First-principles data

| crystal | symmetry | method | bulk modulus [GPa] |
|---|---|---|---|
| Co1 Cs2 H6 K1 | Fm-3m, #225 | GGA-PBEsol | 25 |
| Al2 Se4 Te1 | I4/m, #87 | LDA | 27 |